GGA-PBEsol run on In3Cu5O4 (Pm), at p = 4 GPa finished: longest O bond length in the first coordination shell = 1.935 angstrom, volume change = -7.950 %
DFT-LDA run on Sr2ZnMoO6 (Fm-3m), at p = 2.5 GPa finished: calculated Eg (direct) = 2.256 eV
revTPSS run on AsTe (Fm-3m) finished: calculated electronic band gap = 0.00 eV
GGA-PBE run on TiCrAlC (P-6m2), P3m1-type order, 0% pairs of dissimilar atoms (remark: doubtful: it includes the strain energy of another functional's geometry) finished: formation enthalpy = -0.44 eV atom⁻¹
PET-OMat-S (machine-learned potential) run on HfWCN (P3m1) finished: formation enthalpy = -0.69 eV atom⁻¹
r²SCAN run on NbNiGe2Si2 (C2), at p = 5 GPa finished: average volume per atom = 14.3 Å³/atom
MS2 run on tin(II) selenide (SnSe), two-dimensional structure, at the lattice parameters of GeSe finished: calculated electronic band gap = 1.07 eV
r²SCAN run on LiBiSe3 (R-3c) finished: density of states within about 0.2 eV of the Fermi energy = 0.596 states/eV per atom
GGA-PBEsol run on HfMoO5 (Pm) finished: cell parameter a = 3.912 angstrom, b lattice parameter = 3.763 angstrom, c lattice constant = 6.456 angstrom, D_calc = 6.263 g/cm³, mean distance to the closest neighbouring atom = 1.878 angstrom, cell angle beta (conventional cell) = 98.52 degrees
PBE+U run on CaNi4O7 (C2/c) finished: highest spin magnetic moment among all atomic sites = 2.000 μ_B
PW91 run on ZrSnSe4, two-dimensional structure, at the lattice parameters of ZrSnS4 finished: density of states within about 0.2 eV of the Fermi energy = 0.207 states/eV per atom
GGA-PBEsol run on B2 HfRu, biaxially strained by -3% in the (110) plane finished: lowest zone-centre optic mode frequency (negative when imaginary) = 169.3 cm-1
PET-OMat-S (machine-learned potential) run on LuAgS2 (I4_1/amd), biaxially strained by +1.6% in the (100) plane finished: ΔE vs. the undeformed cell = 2.715 meV per atom, mean in-plane stress (negative in compression) = 1.458 GPa
revTPSS run on CoNi3Si8 (Pmmm) finished: density of states within about 0.4 eV of the Fermi energy = 0.189 states/eV per atom
r²SCAN run on LiLaV2O7 (I-4m2), uniaxial strain ε = +1% along [110] finished: CBM effective mass = 0.50 m0
r²SCAN run on ZrSi3O8 (C2/m) finished: formation enthalpy = -2.97 eV atom⁻¹